1. NbTaIn₂P₄I₄, two-dimensional crystal, keeping the In₂TaNbP₄Br₄ lattice: HSE06@PBE (remark: doubtful) ionization energy 5.6 eV
2. Al₃Ga₃As₅Sb in P3m1, -2% (0001) biaxial strain: r²SCAN energy relative to the unstrained cell 10.06 meV/atom, mean in-plane stress, positive in tension -3.496 GPa
3. Ga3Li in Pm-3m, -0.8% biaxial strain in the (111) plane: LDA volume 15 Å³ per atom
4. VF3 in R-3c: GGA-PBE density 3.313 g/cm³, mean distance to the nearest neighbour 1.947 Å, lattice constant a 5.266 Å, lattice constant c 13.52 Å, mean distance from the V site to its 6 nearest neighbours 1.947 Å; vs experimental value: density 3.363 g/cm³ (hexagonal), a = 5.168, c = 13.438 Å